First-principles data

Compound; Case; Functional; Remark; Energy barrier for permeation from the gas phase to the highest saddle point on the most favourable path through the glass [eV]; Migration barrier from the lowest-energy site to the highest saddle point on the most favorable path through the glass [eV]
amorphous SiO2 of ordinary density, built by bond switching; one He atom, at one cell's bottleneck, in a ring of 8 Si and 8 O atoms, centred 2.12 Å from the nearest atom of the undisturbed glass, closest contact He to O 2.34 Å; rev-vdW-DF2 on r2SCAN+rVV10 geometries; "the same calculation in r2SCAN+rVV10 missed its lab check on average over such films; the glass is a bond-switching model"; 0.22; 0.27